We ran HISS on triclinic C6H8N10O10 (P-1, #2) (P = 3 GPa) and found that its calculated band gap is 3.73 eV.